Calculated properties

HfPt<sub>3</sub>Pd<sub>4</sub> [#71] was studied in r²SCAN, where its a-axis length equals 3.941 Å, its b equals 4.015 Å, its lattice parameter c equals 15.71 Å, its ρ equals 15.88 g/cm3, its mean nearest-neighbour (NN) spacing equals 2.771 Å and its separation of the closest pair of atoms equals 2.763 Å.

Within WC, ordered HgSe<sub>0.2</sub>Te<sub>0.8</sub> [#82] is found to have a theoretical energy band gap of 0.00 eV.

As substituting for Si (site 3 of 4) in Ge5Si2 [Cm] (1 in 12) was studied in r²SCAN+SOC, where its theoretical largest energy gap near the Fermi level equals 0.257 eV and its theoretical HOMO-LUMO gap equals 0.000 eV.

A slab cut parallel to the (0001) plane of Ti<sub>6</sub>Bi<sub>2</sub>N (roughly 14 angstroms thick, using the ordered phase's crystallographic axes, outermost bismuth atoms replaced by arsenic) was studied in r²SCAN (remark: doubtful), where its workfunction equals 3.94 eV.

the (100) RbK2PtO4 surface [I-4m2] (film thickness 15.8 Å) was studied in GGA-PBEsol, where its surface energy σ equals 0.53 J/m^2.

Within HSEsol, HfMoSi [#189] is found to have a theoretical energy band gap of 0.00 eV.

Within PET-OMat-S (machine-learned potential), L12 CrNi3 [Pm-3m] is found to have a G<sub>Hill</sub> of 97.14 GPa, a Young's modulus E in the Hill approximation of 246.9 GPa, an elastic constant C<sub>11</sub> of 264.4 GPa, an elastic constant C<sub>12</sub> of 137.4 GPa, an elastic constant C<sub>44</sub> of 129.2 GPa and a VRH Poisson's ratio of 0.271.

Within PET-OMAD-S (machine-learned potential), Al<sub>3</sub>AsSb<sub>2</sub> [#119] is found to have a lowest zone-centre optic mode frequency (negative when imaginary) of 60.91 cm^-1.

Ti substituting for Y in Y<sub>2</sub>C<sub>3</sub>N<sub>6</sub> [#167] (1 in every 8 substituted) was studied in HSE (remark: doubtful), where its theoretical largest energy gap near the Fermi level equals 2.603 eV.

Within PET-MAD-S 1.6 (machine-learned potential), BaCd<sub>2</sub> (110) [#74] (film thickness 11.0 Å) is found to have a surface energy σ of 0.64 J/m^2.

Neutral Au on the Ge site (next to 2 Au and 1 Ge) in Ba<sub>4</sub>Au<sub>5</sub>Ge<sub>3</sub> [#8] (periodic cell with 36 atoms) was studied in r²SCAN, where its average DOS within approximately ±0.4 eV of the Fermi level equals 0.380 states/eV per atom.

Within PBEsol+DMFT, Co substituting for Fe (next to 4 Fe and 8 Ni) in MnFe<sub>6</sub>PtNi<sub>2</sub> [#99] (16.7% Co doping) is found to have a largest screened d-shell local moment in the paramagnetic phase of 3.215 μB and an instantaneous d-shell moment (maximum over sites) of 3.480 μB.

A (11-20) film of Ba3Au (about 14 Å thick, with Cu for the outermost Au) was studied in r²SCAN, where its workfunction equals 2.37 eV.

A neutral C monovacancy in Zr<sub>2</sub>CS MAX phase (periodic cell with 32 atoms) was studied in r²SCAN, where its mean outward NN displacement Δr around the defect equals 0.078 Å and its largest atomic shift in the host crystal equals 0.079 Å.

Sn substituting for Ti in γ-TiAl [#123] (1 in every 16 substituted) was studied in GGA-PBEsol, where its average DOS within approximately ±0.4 eV of the Fermi level equals 0.825 states/eV per atom.

A neutral In vacancy in Mg4In2N [I41/amd] (28-atom cell) was studied in v2-sregTM, where its average DOS within approximately ±0.4 eV of the Fermi level equals 0.242 states/eV per atom.